DFT (r2SCAN) run on LaMg₂Ir₂ (I4/mmm, tetragonal) finished: quadrupole coupling size (Mg) = 1.14 MHz, highest NQR line (Mg) = 0.341 MHz
DFT (r2SCAN) run on V₂RuRh₉ (P4/mmm, tetragonal) finished: quadrupole coupling size (Ru) = 10.9 MHz, highest NQR line (Ru) = 3.27 MHz
DFT (r2SCAN) run on KLiU₂S₅ (I4/mcm, tetragonal) finished: quadrupole coupling size (Li) = 0.072 MHz, highest NQR line (Li) = 0.036 MHz
r2SCAN+rVV10 run on MnN₂F₂ (C2/m, monoclinic) finished: quadrupole coupling size (N) = 5.65 MHz, highest NQR line (N) = 4.25 MHz, field gradient Vzz (F) = -3.64 ×10²¹ V/m², field gradient's asymmetry (F) = 0.01
DFT (r2SCAN) run on CuMnSn₂Se₅ (Cmc2₁, orthorhombic) finished: quadrupole coupling size (Mn) = 12.3 MHz, highest NQR line (Mn) = 3.33 MHz
DFT (r2SCAN) run on SrLaGa2 (P21/m) finished: quadrupole coupling size (La) = 32.8 MHz, highest NQR line (La) = 7.02 MHz
DFT (r2SCAN) run on Na₂In(CO₃)(PO₄) (P2₁/m, monoclinic) finished: quadrupole coupling size (In) = 51.7 MHz, highest NQR line (In) = 8.35 MHz, field gradient Vzz (C) = 3.06 ×10²¹ V/m², field gradient's asymmetry (C) = 0.38, field gradient Vzz (P) = -1.20 ×10²¹ V/m², field gradient's asymmetry (P) = 0.48
r2SCAN+rVV10 run on InAsS₄ (I4̄, tetragonal) finished: quadrupole coupling size (As) = 2.83 MHz, highest NQR line (As) = 1.41 MHz, field gradient Vzz (S) = 19.3 ×10²¹ V/m², field gradient's asymmetry (S) = 0.87, quadrupole coupling size (S) = 32.4 MHz, highest NQR line (S) = 18.1 MHz